Computed values

r²SCAN+D3(BJ)-ATM run on ordered Ta₁.₇₅Nb₀.₂₅C (space group P3m1, trigonal), neutral tantalum-site vacancy (V_{Ta}) (site 2 of 7), 48 atoms per supercell, pure elements as reference finished: formation energy = 5.47 eV
GGA-PBEsol run on Al2 As1 In1 N2 (space group Cm, monoclinic), phosphorus on the nitrogen site (P_{N}) (site 1 of 4), on 1 of 12 sublattice sites finished: density of states within about 0.4 eV of the Fermi level = 0.057 states/eV per atom
r²SCAN run on CdZn7Te8 (space group P3m1), Ga substituting for Zn (site 5 of 7), 1 in 21 finished: substitution energy = 1.33 eV
DD-RSH-CAM run on Ba2 Ga1 In1 O5 (space group Ima2, orthorhombic), zinc on the gallium site (Zn_{Ga}), on 1 of 4 sublattice sites (remark: doubtful: the cells may be in different spin or electronic states, so their differences needn't come from the stated change) finished: calculated widest gap near the Fermi level = 3.692 eV, calculated gap between filled and empty levels = 0.000 eV, net spin moment of the cell = 0.500 μB, largest spin moment on one atom = 0.204 μB
HISS run on Al1 B1 Ta1 (space group Cmcm, orthorhombic), (100) surface plane, d_slab = 4.9 Å finished: density of states within about 0.2 eV of the Fermi level = 0.535 states/eV per atom
HSE run on Ag3 F1 S2 Se1 Te1 (space group Cm, monoclinic) finished: median energy of the optical transitions = 6.220 eV
GGA-PBEsol run on MnCu2Ga (space group Fm-3m) (remark: without LO-TO splitting) finished: highest zone-center phonon frequency = 234 cm⁻¹
HSE run on Nb1 Ta8 (space group I4/mmm, tetragonal), (110) surface plane, d_slab = 7.0 Å finished: work function = 4.97 eV